Calculated properties

According to PBEsol, orthorhombic Cu2ZnGeS4 (CZGS) (space group Ama2, no. 40) has a hole conductivity effective mass (directional harmonic mean) of 0.266 m₀ and a ΔE relative to the I-4 configuration of 7.530 meV atom⁻¹. According to LDA, triclinic C10H6Te2 (space group P-1, no. 2) has a hole conductivity effective mass (directional harmonic mean) of 2.290 m₀. According to rev-vdW-DF2, trigonal Al2Mg2Se5 (space group P-3m1, no. 164) has a hole conductivity effective mass (directional harmonic mean) of 0.601 m₀. According to r2SCAN+D3(BJ), cubic F6K2NNa (space group Fm-3m, no. 225) (remark: doubtful) has a hole conductivity effective mass (directional harmonic mean) of 6.789 m₀. At the PBEsol+D3 level, cubic ordered RbMg0.5Cd0.5F3 (space group Fm-3m, no. 225) (ε_biax = +2% in the (001) plane, all other strains zero) (remark: doubtful) shows a hole conductivity effective mass (directional harmonic mean) of 3.152 m₀. At the GAM level, Mg3Cd3S4Se2 (space group P3m1) (+3% biaxial strain in the (0001) plane, other dimensions held) shows a hole conductivity effective mass (directional harmonic mean) of 0.545 m₀, an energy relative to the unstrained structure of 13.74 meV atom⁻¹ and an average in-plane normal stress (+ tensile, − compressive) of 2.891 GPa. At the revTPSS level, orthorhombic AtI3Si (space group Pmn21, no. 31) (at p = 2 GPa) shows a hole conductivity effective mass (directional harmonic mean) of 0.800 m₀. According to LDA, trigonal BiFTe (space group P3m1, no. 156) has a hole conductivity effective mass (directional harmonic mean) of 0.407 m₀. According to rVV10, LiAgPb2S3 (space group Cm) has a hole conductivity effective mass (directional harmonic mean) of 0.583 m₀. At the rev-vdW-DF2 level, β-lead monoxide (space group Pbcm, no. 57) (remark: doubtful) shows a hole conductivity effective mass (directional harmonic mean) of 2.205 m₀. At the LDA level, orthorhombic Al3AsN2 (space group Cmc21, no. 36) (biaxial ε∥ = +0.75%, (001) plane) shows a hole conductivity effective mass (directional harmonic mean) of 0.959 m₀. At the r2SCAN+D3(BJ) level, SrPbCl6 (space group R-3m) (on the lattice of SrPtCl6) (remark: doubtful) shows a hole conductivity effective mass (directional harmonic mean) of 0.594 m₀. At the r2SCAN level, melilite-type Ca2Ge2O7Zn (remark: doubtful) shows a hole conductivity effective mass (directional harmonic mean) of 1.334 m₀. At the rev-vdW-DF2 level, rhombohedral GeS4SbSc (space group R3m, no. 160) (remark: doubtful: the gap is so narrow that the bands may be inverted) shows a hole conductivity effective mass (directional harmonic mean) of 0.404 m₀. According to PBEsol, tetragonal Br2I2PbRb2 (space group I4/mmm, no. 139) has a hole conductivity effective mass (directional harmonic mean) of 0.291 m₀. At the r2SCAN+D4 level, tetragonal AuK3Na2O2Te (space group P-4m2, no. 115) (biaxial ε∥ = +1%, (001) plane) shows a hole conductivity effective mass (directional harmonic mean) of 1.568 m₀, an energy relative to the unstrained structure of 0.934 meV atom⁻¹ and an average in-plane normal stress (+ tensile, − compressive) of 0.553 GPa.